DFT results

Zn3AuSr4 [No. 123]
functional: r2SCAN, harmonic
highest phonon frequency calculated with r2SCAN: 128 cm-1
softest cell-doubling zone-boundary phonon in r2SCAN (imaginary frequencies given as negative): 20 cm-1
upper bound over lower bound of the lowest forbidden phonon frequency range (DFT-r2SCAN, 1 if there is none): 1
one-dimensional root-mean-square displacement of zinc at 0 K from r2SCAN: 0.059 Å
mean vibration frequency of zinc atoms with the r²SCAN meta-GGA: 81 cm-1
Zn-sublattice mean force constant at the r2SCAN level: 27 N/m

ZnTi3N2 [P63/mmc]
functional: r2SCAN with the coupling to phonons
electronic heat capacity coefficient calculated with r2SCAN, after any correction for spin-orbit interaction: 6.95 mJ/(mol K²)